Simulation summary

* β-Si3N4(0001) with 6.0 NH2 and 6.0 NH per nm², band of the N-H stretch of weakly hydrogen-bonded NH bonded to two Si (3 modes per cell) at the reacting site before the step N-H* + HfCl4 → N-HfCl3* + HCl, 1.5 nm² cell: PBEsol (remark: not checked against measurements; rough, from few k-points) infrared intensity per cell, sum of the two in-plane polarizations 1300 km/mol
* alpha-cristobalite SiO₂ (101) surface carrying 4.9 × 10¹⁴ single silanols/cm², band of the bend of OH bonded to Si (mixed with the Si-O stretch of OH bonded to Si; the 2nd highest in wavenumber of 3 such; one mode per cell) at the reacting site before the step Zr-O-H* + HfCl4 → Zr-O-HfCl3* + HCl (earlier: ZrCl4 binds at O-H and loses Cl as HCl, then H2O replaces the grafted group's Cl with OH, releasing HCl (three times)), 1.6 nm² cell: r2SCAN+rVV10 (remark: not checked against measurements) infrared intensity per cell for polarization perpendicular to the surface 13 km/mol
* amorphous InGaZnO₄ surface model (OH coverage = 6.9 nm⁻²), band of the Ga-O stretch of OH bonded to Ga and W (mixed with the antisymmetric W-F stretch of F bonded to W; Ga-F stretch of F bonded to Ga and W; one mode per cell) at the reacting site before the step O-WF5* + H2O → O-WF4(OH)* + HF (earlier: WF6 binds at O-H and loses F as HF), 1.2 nm² cell: PBEsol (remark: not checked against measurements; one small patch, and a learned potential made the glass) infrared intensity per cell for polarization perpendicular to the surface 4.1 km/mol
* (110) face of silicon with one hydrogen atom chemisorbed on each outermost atom, band of the rock of CH3 bonded to Si (the highest in wavenumber of 3 such; 3 modes per cell) at the reacting site after the step Si-H* + SiMe3(NMe2) → Si-SiMe3* + HNMe2, 1.3 nm² cell: r2SCAN+rVV10 (remark: not checked against measurements; the product may have lower forms) infrared intensity per cell for polarization perpendicular to the surface 83 km/mol
* Ru(0001) (clean), band of the C-O stretch of O bonded to C and Ru (the lower in wavenumber of 2 such; one mode per cell) at the reacting site after the step W(CO)6 → W(CO)5* + CO*, 1.0 nm² cell: rev-vdW-DF2 (remark: not checked against measurements; the product may have lower forms) infrared intensity per cell for polarization perpendicular to the surface 2.4 km/mol
* pristine α-Al₂O₃(0001), band of the symmetric Mo-F stretch of F bonded to Mo (mixed with the Al-O stretch of O bonded to three Al and Mo; one mode per cell) at the reacting site after the step MoF6 → MoF5* + F*, 1.4 nm² cell: PBEsol (remark: not checked against measurements; the product may have lower forms; less sure, as it couples to atoms that were held; rough, from few k-points) infrared intensity per cell, sum of the two in-plane polarizations 82 km/mol
* Ir(111) (clean), band of the bend of IrH bonded to 9 Ir (the lower in wavenumber of 2 such; one mode per cell) at the reacting site after the step Pt(MeCp)Me3 → C9H15Pt* + H* (Pt(MeCp)Me3 dissociates at a C-H bond of the ring's methyl), 1.0 nm² cell: PBEsol (remark: not checked against measurements; the product may have lower forms) infrared intensity per cell for polarization perpendicular to the surface 0.0 km/mol
* bare Mo(110), band of the up-and-down vibration of H bonded to three Mo (mixed with the in-plane vibration of H bonded to three Mo; one mode per cell) at the reacting site after the step aniline → NHPh* + H* (aniline dissociates at a bond to H), 1.1 nm² cell: PBEsol (remark: not checked against measurements; the product may have lower forms) infrared intensity per cell for polarization perpendicular to the surface 0.3 km/mol